Compound & Symmetry & Case & Method & Remark & Result \\
\hline
B diffusion along the coincidence interface of Rh(111) with O-terminated α-quartz SiO2(0001) & - & matched at 13:4 surface cells, rotated by 13.9°, SiO2 strained by -1.5% and -1.5% & RPBE & the same calculation in r2SCAN missed its lab check; an idealized interface; metastable, as the host can rebuild around the defect; a path might leave an antisite behind; some host atoms leave their sites in the lowest form & diffusion activation energy along [$\bar{1}$01], including any defect formation 2.41 eV; diffusion activation energy along [1$\bar{2}$1], including any defect formation 2.41 eV; activation energy in the easiest direction minus the bulk value 0.37 eV; activation energy of the triple product sδD_gb minus that of bulk diffusion (easiest direction) -2.72 eV \\
W substituting for Mo at the coincidence interface of tetragonal MoSi$_{2}$(110) with Ti-terminated TiN(111) & - & one solute atom per 0.71 nm², matched at 4:9 surface cells, rotated by 0.1°, TiN strained by 0.9% and 0.6% & PBEsol & not checked against measurements; an idealized interface, with no sites tried inside the TiN & min E$_{seg}$ vs. substitutional solute in bulk MoSi$_{2}$ (E$_{seg}$ < 0: segregation favored) -0.05 eV \\
β-Si3N4 & P63/m & B on Si's site next to Hf on Si's site, charge 0, spin 1/2, about Cs symmetry, nucleus: Si with 4 N at 1.73 to 1.75 Å, 3.31 Å from the atom with the most spin, mean of 2 alike & HSE06 & the isotropic part lacks core polarization & ²⁹Si A-tensor principal component of least magnitude 2.78 MHz; intermediate-magnitude principal value of the ²⁹Si hyperfine tensor 4.00 MHz; largest-magnitude principal component of A(²⁹Si) 4.12 MHz \\
OH-terminated amorphous SiO$_{2}$ (4.1 OH/nm²) & - & reaction O-H* + O-GeF3* → (O)2GeF2* + HF (later ligand exchange; following O-H* + GeF4 → O-GeF3* + HF; the grafted Ge is bonded to one O and one OH of the surface), 1.45 nm² cell & ωB97M-V//r²SCAN+rVV10 & not checked against measurements; one patch of a glass that a learned potential made & overall reaction energy, products separated 0.62 eV; ΔE$_{rxn}$ (adsorbed products, before desorption) 0.42 eV; desorption energy of the gaseous product 0.19 eV \\
yttrium-doped R3m InGaZnO$_{4}$ with a dopant concentration of 1.4×10²¹ cm⁻³ (11.1% of the zinc sites) & - & crystal with Ga and Zn in separate layers, periodic array of neutral dopants, at the undoped r2SCAN lattice, no spin-orbit coupling & r²SCAN & not checked against measurements & penetration of the Fermi level into the rigid conduction band of the undoped host filled with as many electrons 1.338 eV; rigid-band density of states at the Fermi level of the undoped host at the same electron concentration 2.1e+21 per eV per cm³ \\
an extra In atom in amorphous SiOₓ with x = 1.75 & - & charge +1, Fermi level at mid-gap, mean over cells' lowest sites & DD-PBE0 on r²SCAN geometries & not checked against measurements; the glass is a bond-switching model & solution energy relative to a free In atom -1.21 eV \\
initially bare diamond(100), with symmetric dimers (2×1), after adsorbing 7.9 HF per nm² & - & removal of one surface atom as CF2(g), 1.01 nm² cell & RPBE//r²SCAN+rVV10 & not checked against measurements; an upper bound; r2SCAN+rVV10's magnetism here may be an artefact & E$_{rem}$, lowest value among the sites found, any ligands sourced from the surface 7.34 eV \\
the reaction CH3CH2OH* → CH2CH2OH* + H* on Ru(0001) precovered with 11.8 F per nm² & - & 1.02 nm² cell & harmonic transition-state theory on RPBE//rev-vdW-DF2 & the barrier may be too high, as the path starts above the reactants' lowest state; any barrier to entering the layer is left out & log10 of the reactive sticking coefficient at 300 °C, neglecting site blocking by the layer -21.1 \\
SiH3 adsorbed on Si-terminated NbSi2(10-12) precovered with 5.2 I per nm² & - & 1.53 nm² cell & rev-vdW-DF2 & the layer rearranges into a higher form than its reference, and a lower one may exist; an adsorbed state may be short-lived & total net Bader charge summed over the adsorbate atoms -0.14 e; ΔWF on adsorption 0.13 eV; maximum harmonic vibrational wavenumber of the adsorbate 2182 cm-1 \\
Mo(110) (clean surface) & - & ordered monolayer of the amine C6H7N (R-NH2 → RNH2*, R = phenyl) & r²SCAN+rVV10 on rev-vdW-DF2 geometries & not checked against measurements; a small difference, which magnifies errors; at one density or more, a ring has leant over, and binds through its carbons & differential reaction energy per molecule from 3.58 to 4.09 molecules/nm² (negative = favorable) 0.3 eV \\
bare α-Al2O3(0001) & - & reaction Al(OCH3)3* + 3 H* (on O) → Al vacancy holding 3 H + Al(OCH3)3(g) at a top Al atom (originally bonded to 3 O), 1.37 nm² cell & rev-vdW-DF2//r²SCAN+rVV10 & not checked against measurements & desorption energy of the volatile etch product 6.69 eV \\
amorphous In-Ga-Zn oxide (In:Ga:Zn = 2:3:1) & - & O atom (neighbours In at 2.08 Å (which has 5 O), Ga at 2.11 Å (5 O), In at 2.14 Å (5 O), Zn at 2.14 Å (4 O); 2.79 Å from the defect) at an O vacancy (charge +2; the missing O was bonded to 1 In, 1 Ga and 1 Zn; nearest metals Zn at 2.3 Å, In at 2.4 Å, Ga at 2.6 Å, In at 3.0 Å and In at 3.2 Å), 1 eV broadening, energy scale calibrated to ZnO's measured peak & LAK with a full core hole on r²SCAN geometries & not checked against measurements; a learned potential made the glass; includes a lasting rearrangement of the glass & X-ray absorption cross-section σ at O K-edge peak 1 of 3 0.72 Mb; O K-edge XAS peak cross-section (peak 2 of 3) 0.72 Mb; peak absorption cross section σ$_{peak}$ at the oxygen K edge (3rd peak out of 3) 0.93 Mb \\
amorphous InGaZnO4 (cooled at 3 K/ps) & - & O atom (bonded to 1 In, 1 Ga and 1 Zn; 3.85 Å from the defect) at interstitial H (charge -1; as a hydroxyl; nearest metals Zn at 2.5 Å, In at 2.5 Å, Zn at 2.5 Å, In at 2.6 Å and Zn at 2.6 Å) & r²SCAN & not checked against measurements; a learned potential made the glass; it may ionize in a larger cell; metals trap two of the electrons, and in HSE06 such forms are almost never as stable as charge +1; includes a lasting rearrangement of the glass; without the cell's charged background, about 0.2 eV higher per unit of positive charge; with the core hole its sign may differ & initial-state O 1s core-level shift (CLS) from the mean O binding energy in the defect-free film -0.26 eV; initial-state O 1s core-level binding energy shift relative to the same atom in the defect-free structure -0.17 eV \\
layered hexagonal GaN alloyed with Ca and Ti (8.33% and 8.33% of the cation sublattice, respectively), flat layers imposed & - & clamped to the wurtzite phase's (0001) plane at -2% biaxial strain, one quasi-random Ga40Ca4Ti4N48 cell & LDA & not checked against measurements & cell length a 3.148 Å; c-axis length 5.210 Å \\
Pca2₁ Hf$_{0.5}$Zr$_{0.5}$O$_{2}$ with 6.25% Al on cation sites and 3.12% F on anion sites & - & stress-free, one quasi-random Hf15Zr15Al2O62F2 cell, single domain, axis 1 the long one and 3 along the polarization as counted from fluorite & r²SCAN & not checked against measurements & piezoelectric coefficient d$_{33}$ -1.5 pm/V; piezoelectric coefficient d$_{31}$ -6.8 pm/V; piezoelectric coefficient d$_{32}$ -1.8 pm/V; piezoelectric coefficient d$_{15}$ -6.7 pm/V; piezoelectric coefficient d$_{24}$ 6.7 pm/V; d$_{33,f}$ with in-plane substrate clamping, along c -3.70 pm/V \\
3C-SiC & F-43m & Mn on Si's site, 3C polytype, charge +1, spin 1, about Td symmetry, nucleus: C with 4 Si at 1.88 to 1.89 Å, 3.62 Å from the atom with the most spin, mean of 12 alike & r²SCAN on HSE06 geometries & may be spin-contaminated; in a test radical the isotropic part was over 25% off the all-electron value & A$_{iso}$(¹³C) 0.35 MHz; ¹³C anisotropic hyperfine parameter b (A∥ = a + 2b) 0.53 MHz \\
Co & #194 & S hopping between interstitial positions, ferromagnetic, in the fastest direction, within the (001) plane, under 1 bar each of H2S and H2, as if the solution stayed dilute and no compound formed & r²SCAN + harmonic transition-state theory on rescaled RPBE geometries and vibrations & not checked against measurements; this functional tends to overestimate metals' moments & log10 P (permeability in atoms/m/s, T = 100 °C) -25.2; log10 P (permeability in atoms/m/s, T = 400 °C) -4.8; log10 P (permeability in atoms/m/s, T = 800 °C) 4.8 \\
O vacancy near the interface of m-ZrO$_{2}$(001) on a-SiO$_{2}$ & - & 1.9 Å into the amorphous SiO2 from interface 2, at a site bonded to 2 Si & HSE06 & one site in one model; a metastable level; this method missed its lab check & trap level E$_{t}$(+1/0) above E$_{V}$ of monoclinic ZrO$_{2}$ 1.16 eV; depth of the +1/0 charge transition level (CTL) below the CB edge of monoclinic ZrO$_{2}$ 4.05 eV; Fermi level above the amorphous SiO$_{2}$ VBM at which charge states +1 and 0 have equal formation energy 1.78 eV; thermodynamic transition level (+1/0), energy below the conduction band minimum of amorphous SiO$_{2}$ 5.70 eV \\
otherwise clean GaSb(110) & - & reaction AsH3(g) + CH3* → AsH2* + CH4(g) (exchange with a surface group; the molecule's H atom bonds to the surface group's C atom, and the rest of the molecule stays on the surface) at a surface Ga atom, a neighbouring Sb bears H, 1.58 nm² cell & HSE06-D3(BJ)//r²SCAN+rVV10 & not checked against measurements & E$_{ads}$ before reaction (negative = bound) -0.90 eV; energy of reaction between isolated reactants and isolated products -1.07 eV; reaction energy to the adsorbed product state, referenced to the separated reactants, before desorption -1.33 eV; desorption energy of the gaseous product 0.26 eV \\
amorphous In-Ga-Zn oxide (In:Ga:Zn = 1:3:6) & - & O atom (bonded to 1 Ga and 3 Zn at 1.90 to 2.22 Å), defect-free, quenched sample 7 & r²SCAN & such values missed their lab check; a learned potential made the glass & ¹⁷O QCC (C_Q) -3.09 MHz; asymmetry parameter η of the electric field gradient tensor 0.72 \\
Ga dangling bond (backed by two As and one O) with added OH near the interface of Al2O3 on Ga-terminated GaAs(001) & - & 0.5 Å into the GaAs from interface 2, the lower cation-terminated (001) face of GaAs against Al2O3 & HSE06 & one site in one model & spin-only total magnetic moment of the supercell, charge state 0 0.00 μ_B \\
HfSiO4 & I41/amd & F on O's site next to a vacancy of O, charge +3, atom: Hf with 7 O at 2.08 to 2.28 Å and 1 F at 2.20 Å, 2.2 Å from the defect & r²SCAN & - & net Bader charge on Hf in the ground state 2.78 e; defect-induced change in the Bader charge on hafnium 0.04 e \\
B at the Cu(111)/TaN(0001) coincidence interface with Ta-terminated WC-type TaN & - & substituting on the most compressed Cu site, one solute atom per 0.66 nm², matched at 4:3 surface cells, rotated by 30°, TaN strained by -0.6% and -0.6% & r²SCAN & not checked against measurements; an idealized interface, with no sites tried inside the TaN & energy of the segregated solute minus that of the solute on an interstitial site in bulk Cu 0.05 eV \\
the aqueous cleavage of the Si-C bond of SiF3-CH2OH (a cluster model of a low-k film, as made or after a plasma) by HF & - & 3 further explicit waters, etchant at 1 mol/L, an alternative to the lowest path found, associative path & PBE0-D3(BJ)/SMD//B3LYP-D4 & this method missed its lab check & maximum Gibbs energy rise from the reactants or any minimum to a later transition state at 25 °C 125.5 kJ mol⁻¹ \\